1. tetragonal NbRu$_2$Al(110) surface [P4/mmm, No. 123], film thickness 6.5 Å: PBE N(E) within ~0.2 eV of E$_F$ 0.742 states/eV per atom
2. CoNiGeSi [Pmn21], (010) surface, 16.0 Å film: PBE N(E) within ~0.2 eV of E$_F$ 0.675 states/eV per atom
3. rhombohedral AlCu(10$\bar{1}$0) surface [R$\bar{3}$m, No. 166], film thickness 4.8 Å: AM05 N(E) within ~0.2 eV of E$_F$ 0.370 states/eV per atom
4. hexagonal ThPd$_2$H$_2$ [P6/mmm, No. 191]: r2SCAN+SOC N(E) within ~0.2 eV of E$_F$ 0.418 states/eV per atom
5. MnZn3 [P63/mmc], (0001) surface, 8.7 Å film: vdW-DF (remark: doubtful) N(E) within ~0.2 eV of E$_F$ 0.469 states/eV per atom, DOS spin polarization near E$_F$ -8.92 %
6. AgCuAl, (100) film, about 8 Å thick: LDA (remark: doubtful) N(E) within ~0.2 eV of E$_F$ 0.292 states/eV per atom
7. trigonal WMoN$_2$(11$\bar{2}$0) surface [P3m1, No. 156], film thickness 4.4 Å: PBEsol N(E) within ~0.2 eV of E$_F$ 0.485 states/eV per atom
8. cubic yttrium(III) phosphide(001) surface [Fm$\bar{3}$m, No. 225], film thickness 22.4 Å: PBEsol N(E) within ~0.2 eV of E$_F$ 0.106 states/eV per atom
9. NiAs-type chromium(II) telluride(10$\bar{1}$0) surface [P6$_3$/mmc, No. 194], film thickness 3.5 Å: PBEsol N(E) within ~0.2 eV of E$_F$ 0.343 states/eV per atom, DOS spin polarization near E$_F$ 77.04 %, largest on-site spin moment 3.651 μB
10. tetragonal LaPd$_2$Sb$_2$ [P4/nmm, No. 129]: PBE N(E) within ~0.2 eV of E$_F$ 0.334 states/eV per atom
11. orthorhombic TiMoN(110) surface [Imma, No. 74], film thickness 7.4 Å: LDA N(E) within ~0.2 eV of E$_F$ 0.691 states/eV per atom
12. tetragonal HfSiO(100) surface [P4/nmm, No. 129], film thickness 8.2 Å: rev-vdW-DF2 (remark: doubtful) N(E) within ~0.2 eV of E$_F$ 0.352 states/eV per atom